formula	symmetry	case	theory	remark	result
o-hafnium oxide	Pca2<sub>1</sub>, orthorhombic	tungsten substitutional on hafnium (W<sub>Hf</sub>), charge -1, spin 3/2, about C1 symmetry, nucleus: W with 6 O at 2.07 to 2.23 Å, part of the defect and with the most spin	PBEsol on HSE06 geometries	the electron may be partly the host's own	net spin on the atom (in its Voronoi cell) 2.041 electrons
c-silicon	-	gold at a substitutional site paired with interstitial vanadium, charge 0, spin 1, about C3v symmetry, nucleus: Au with 4 Si at 2.34 to 2.44 Å and 1 V at 2.58 Å, part of the defect, 2.58 Å from the atom with the most spin	DD-PBE0 on HSE06 geometries	-	net spin on the atom (in its Voronoi cell) -0.094 electrons
rutile tin dioxide	-	indium substitutional on tin paired with a nitrogen substitutional on oxygen (In<sub>Sn</sub>–N<sub>O</sub>), charge +3, spin 1/2, about C1 symmetry, nucleus: Sn with 6 O at 2.01 to 2.16 Å, 3.18 Å from the atom with the most spin	HSE06	-	net spin on the atom (in its Voronoi cell) 0.000 electrons; net s spin on the atom (in its PAW sphere) -0.001 electrons; net p spin on the atom (in its PAW sphere) -0.001 electrons; net f spin on the atom (in its PAW sphere) 0.001 electrons
beta-silicon nitride	-	technetium substitutional on silicon (Tc<sub>Si</sub>), charge +1, spin 1, about Cs symmetry, nucleus: Si with 4 N at 1.72 to 1.75 Å, 3.09 Å from the atom with the most spin, mean of 2 alike	DD-PBE0 on HSE06 geometries	-	net spin on the atom (in its Voronoi cell) 0.011 electrons
4H-silicon carbide	P6<sub>3</sub>mc, hexagonal	arsenic substitutional on silicon paired with a boron substitutional on carbon (As<sub>Si</sub>–B<sub>C</sub>), 4H polytype, charge +1, spin 1/2, on the quasi-cubic site of C and the quasi-cubic site of Si, about C1 symmetry, nucleus: Si with 3 C at 1.88 to 1.89 Å and 1 B at 1.93 Å, 1.93 Å from the atom with the most spin	r2SCAN on HSE06 geometries	probably depends on the cell's size	net spin on the atom (in its Voronoi cell) 0.000 electrons
hexagonal lanthanum oxide	P-3m1, trigonal	aluminum substitutional on lanthanum paired with an oxygen self-interstitial (Al<sub>La</sub>–O<sub>i</sub>), charge +1, spin 1/2, about C1 symmetry, nucleus: La with 8 O at 2.31 to 2.97 Å, 2.97 Å from the atom with the most spin	HSE06	-	net spin on the atom (in its Voronoi cell) -0.003 electrons; net p spin on the atom (in its PAW sphere) -0.001 electrons; net d spin on the atom (in its PAW sphere) -0.002 electrons
zinc blende SiGe	-	zinc substitutional on silicon (Zn<sub>Si</sub>), an ordered alloy, charge 0, spin 1, about C3v symmetry, nucleus: Ge with 3 Si at 2.37 to 2.40 Å and 1 Zn at 2.46 Å, with the most spin, mean of 3 alike	r2SCAN on HSE06 geometries	probably depends on the cell's size	net spin on the atom (in its Voronoi cell) 0.132 electrons
cubic yttrium oxide	Ia-3, cubic	fluorine substitutional on oxygen paired with a zirconium substitutional on yttrium (F<sub>O</sub>–Zr<sub>Y</sub>), charge -1, spin 1/2, on the Y site with 6 O at a mean 2.28 Å, about C1 symmetry, nucleus: Zr with 5 O at 2.07 to 2.44 Å, part of the defect, 3.94 Å from the atom with the most spin	PBEsol on HSE06 geometries	-	net spin on the atom (in its Voronoi cell) 0.009 electrons
α-quartz silica	-	germanium substitutional on silicon paired with a tin substitutional on silicon (Ge<sub>Si</sub>–Sn<sub>Si</sub>), charge -1, spin 1/2, about C1 symmetry, nucleus: Si with 4 O at 1.58 to 1.63 Å, 3.34 Å from the atom with the most spin	PBEsol on HSE06 geometries	a lower, rearranged state exists	net spin on the atom (in its Voronoi cell) 0.004 electrons
monoclinic ZrO2	P21/c	Ta on Zr's site next to interstitial H, charge +1, spin 1/2, about C1 symmetry, nucleus: Zr with 7 O at 2.05 to 2.26 Å, 3.54 Å from the atom with the most spin	r2SCAN on HSE06 geometries	this charge is never the stable one	net spin on the atom (in its Voronoi cell) 0.009 electrons
corundum (alumina)	-	gold substitutional on aluminum (Au<sub>Al</sub>), charge 0, spin 1, about C3 symmetry, nucleus: Au with 6 O at 2.06 to 2.16 Å, part of the defect and with the most spin	DD-PBE0 on HSE06 geometries	-	net spin on the atom (in its Voronoi cell) 0.993 electrons
hexagonal gallium nitride	-	iron substitutional on gallium paired with a nitrogen self-interstitial (Fe<sub>Ga</sub>–N<sub>i</sub>), charge +1, spin 5/2, about C1 symmetry, nucleus: Fe with 5 N at 1.90 to 2.03 Å, part of the defect and with the most spin	PBEsol on HSE06 geometries	a state with opposed spins is lower; not HSE06's ground state	net spin on the atom (in its Voronoi cell) 3.233 electrons
zinc blende gallium arsenide	-	interstitial tantalum (Ta<sub>i</sub>), charge +2, spin 3/2, about Td symmetry, nucleus: Ga with 4 As at 2.37 to 2.54 Å and 1 Ta at 2.68 Å, 2.68 Å from the atom with the most spin, mean of 4 alike	DD-PBE0 on HSE06 geometries	-	net spin on the atom (in its Voronoi cell) 0.061 electrons
β-gallium oxide	-	hafnium substitutional on gallium paired with a magnesium substitutional on gallium (Hf<sub>Ga</sub>–Mg<sub>Ga</sub>), charge +1, spin 1/2, on the Ga site with 6 O at a mean 2.00 Å and the Ga site with 6 O at a mean 2.00 Å, about C1 symmetry, nucleus: Hf with 6 O at 1.97 to 2.18 Å, part of the defect, 4.8 Å from the atom with the most spin	r2SCAN on HSE06 geometries	-	net spin on the atom (in its Voronoi cell) 0.000 electrons
zinc-blende GaP	F-43m	Cu on Ga's site, charge 0, spin 1, about C3v symmetry, nucleus: P with 1 Cu at 2.27 Å and 3 Ga at 2.34 Å, 2.27 Å from the atom with the most spin	DD-PBE0 on HSE06 geometries	sensitive to the k-mesh	net spin on the atom (in its Voronoi cell) 0.045 electrons
hafnium silicate	I4<sub>1</sub>/amd, tetragonal	manganese substitutional on hafnium (Mn<sub>Hf</sub>), charge -1, spin 2, about C2v symmetry, nucleus: Si with 4 O at 1.61 to 1.63 Å, 2.85 Å from the atom with the most spin	r2SCAN on HSE06 geometries	-	net spin on the atom (in its Voronoi cell) 0.001 electrons
hexagonal boron nitride	-	beryllium substitutional on boron paired with a silicon substitutional on boron (Be<sub>B</sub>–Si<sub>B</sub>), at the measured lattice, charge +1, spin 1/2, about C1 symmetry, nucleus: Si with 4 N at 1.63 to 1.99 Å, part of the defect, 4.06 Å from the atom with the most spin	PBEsol on HSE06 geometries	-	net spin on the atom (in its Voronoi cell) 0.001 electrons
w-aluminum nitride	-	hafnium substitutional on aluminum paired with an yttrium substitutional on aluminum (Hf<sub>Al</sub>–Y<sub>Al</sub>), charge -1, spin 1, about Cs symmetry, nucleus: Al with 4 N at 1.82 to 1.90 Å, 5.47 Å from the atom with the most spin, mean of 2 alike	HSE06	-	net spin on the atom (in its Voronoi cell) 0.008 electrons; net s spin on the atom (in its PAW sphere) 0.003 electrons; net p spin on the atom (in its PAW sphere) 0.003 electrons; net d spin on the atom (in its PAW sphere) 0.001 electrons
bixbyite indium oxide	Ia-3, cubic	tin substitutional on indium paired with a zinc substitutional on indium (Sn<sub>In</sub>–Zn<sub>In</sub>), charge +1, spin 1/2, on the In site with 6 O at a mean 2.19 Å and the In site with 6 O at a mean 2.19 Å, about C1 symmetry, nucleus: Zn with 4 O at 2.01 to 2.15 Å, part of the defect, 2.63 Å from the atom with the most spin	DD-PBE0 on HSE06 geometries	a lower, rearranged state exists	net spin on the atom (in its Voronoi cell) 0.002 electrons